First-principles data

According to ωB97M-V//ωB97X-D3(BJ), gaseous InOCl (name: chlorooxoindium) has an O 2p character of the excess-electron orbital in the relaxed anion of 81 %, an In 5s character of the excess-electron orbital in the relaxed anion of 9 % and a root-mean-square orbital radius r$_{rms}$ of the excess electron (relaxed anion) of 1.6 Å.